Calculated properties

When the gallium fluoride GaF$_{3}$ (Fd$\bar{3}$m) is calculated with r2SCAN, the theoretical least direct gap is 6.62 eV. Experiment gives GaF3 (R-3c) a band gap of 9.8 eV. When Dy(SO$_{4}$)F (Pnma) is calculated with HSE06 (remark: 4f levels left out), the theoretical least direct gap is 8.23 eV. When CsRb2Ba2Br7 (Imm2) is calculated with r2SCAN+rVV10, the theoretical least direct gap is 4.84 eV. We ran HSE06 on RbLuSe2 (P63/mmc) and found that its theoretical least direct gap is 3.62 eV, its theoretical band gap with spin-orbit coupling is 2.64 eV and its theoretical least direct gap with spin-orbit coupling is 3.45 eV. When K$_{2}$Pt(SH)$_{6}$ (P$\bar{3}$) is calculated with HSE06, the theoretical least direct gap is 3.14 eV, the theoretical band gap with spin-orbit coupling is 3.08 eV and the theoretical least direct gap with spin-orbit coupling is 3.15 eV. When C$_{18}$H$_{10}$F$_{4}$ (P$\bar{1}$) is calculated with r2SCAN+rVV10, the theoretical least direct gap is 3.26 eV. We ran r2SCAN+rVV10 on ordered Rb$_{0.75}$K$_{0.25}$Br (Cmmm) and found that its theoretical least direct gap is 4.89 eV. When the cesium rubidium manganese fluoride CsRbMnF$_{5}$ (Pmmm) is calculated with r2SCAN+U, the theoretical least direct gap is 2.32 eV. When C$_{16}$H$_{18}$N$_{2}$O$_{3}$S (P$\bar{1}$) is calculated with HSE06, the theoretical least direct gap is 3.50 eV and the theoretical band gap with spin-orbit coupling is 3.47 eV. We ran r2SCAN on the Ta-V-Co-Sn compound TaVCo$_{2}$Sn$_{2}$ (Pm) and found that its theoretical least direct gap is 1.06 eV and its theoretical band gap with spin-orbit coupling is 0.93 eV. We ran HSE06 on MnOCl (P2$_{1}$/m) and found that its theoretical least direct gap is 2.28 eV. We ran HSE06 on C$_{7}$H$_{24}$NNaO$_{5}$S$_{2}$ (P$\bar{1}$) and found that its theoretical least direct gap is 3.81 eV and its theoretical band gap with spin-orbit coupling is 3.81 eV. When ZnF2·2H2O (C2/m) is calculated with r2SCAN+rVV10, the theoretical least direct gap is 5.25 eV. When RbCeSn2Br8 (P-1) is calculated with HSE06, the theoretical least direct gap is 3.83 eV. We ran HSE06 on In$_{6}$PoO$_{12}$ (R$\bar{3}$) and found that its theoretical least direct gap is 2.00 eV, its theoretical band gap with spin-orbit coupling is 2.02 eV and its theoretical least direct gap with spin-orbit coupling is 2.02 eV. We ran r2SCAN+rVV10 on C$_{14}$H$_{18}$CdO$_{12}$S$_{2}$ (P$\bar{1}$) and found that its theoretical least direct gap is 2.78 eV. When CuMn$_{2}$Ti$_{3}$(PO$_{4}$)$_{6}$ (P1) is calculated with HSE06, the theoretical least direct gap is 3.46 eV. We ran HSE06 on CeGdO$_{2}$I$_{2}$ (P4mm) and found that its theoretical least direct gap is 3.60 eV. We ran HSE06 on V$_{4}$O$_{3}$F$_{9}$ (P1) and found that its theoretical least direct gap is 2.31 eV. When the zinc rhodium oxide ZnRh$_{2}$O$_{4}$ (Fd$\bar{3}$m) is calculated with HSE06, the theoretical least direct gap is 2.90 eV and the theoretical band gap with spin-orbit coupling is 2.91 eV. Experiment gives ZnRh2O4 (Fd-3m) a band gap of 2.2 eV (spinel, approximate value) and a band gap of 2.2 eV (spinel, approximate). We ran HSE06 on Hg11Ga4As4Br16 (C2/m) and found that its theoretical least direct gap is 2.25 eV, its theoretical band gap with spin-orbit coupling is 2.07 eV and its theoretical least direct gap with spin-orbit coupling is 2.32 eV. We ran HSE06 on the sodium thallium cobalt oxide Na$_{3}$Tl$_{3}$CoO$_{8}$ (R$\bar{3}$m) and found that its theoretical least direct gap is 1.87 eV and its theoretical band gap with spin-orbit coupling is 1.81 eV. When Na2AgHgCl5 (Cmc21) is calculated with r2SCAN+rVV10, the theoretical least direct gap is 2.40 eV and the theoretical band gap with spin-orbit coupling is 2.19 eV. When Cd2FeIrO6 (P21/c) is calculated with r2SCAN+U, the theoretical least direct gap is 0.24 eV. When the potassium cobalt vanadium selenide KCoVSe$_{3}$ (P2$_{1}$/m) is calculated with HSE06, the theoretical least direct gap is 1.03 eV. When BeVF5 (C2/c) is calculated with HSE06, the theoretical least direct gap is 3.52 eV. We ran r2SCAN+rVV10 on the potassium strontium neptunium sulfide K$_{3}$Sr$_{2}$NpS$_{6}$ (C2/m) and found that its theoretical least direct gap is 0.84 eV and its theoretical band gap with spin-orbit coupling is 0.84 eV. We ran HSE06 on the lanthanum tin oxide La$_{2}$SnO$_{5}$ (Pnma) and found that its theoretical least direct gap is 4.43 eV, its theoretical band gap with spin-orbit coupling is 4.43 eV and its theoretical least direct gap with spin-orbit coupling is 4.43 eV. When Hg$_{3}$VS$_{2}$F$_{6}$ (C2/m) is calculated with HSE06, the theoretical least direct gap is 3.25 eV and the theoretical band gap with spin-orbit coupling is 3.05 eV. When C$_{11}$H$_{8}$Br$_{2}$ (P$\bar{1}$) is calculated with HSE06, the theoretical least direct gap is 3.28 eV and the theoretical band gap with spin-orbit coupling is 3.16 eV. When monoclinic Li2UBr6 (C2/m) is calculated with HSE06, the theoretical least direct gap is 2.99 eV. We ran HSE06 on Ag$_{3}$(AsF$_{6}$)Cl$_{2}$ (C2/m) and found that its theoretical least direct gap is 3.32 eV and its theoretical band gap with spin-orbit coupling is 3.25 eV.